Calculated properties

Crystal, Symmetry, System, Method, Calculated E_gap [eV]
rhombohedral CoSc2O, R-3m, [0001] axis strained uniaxially by -2%, GGA-PBEsol, 0.00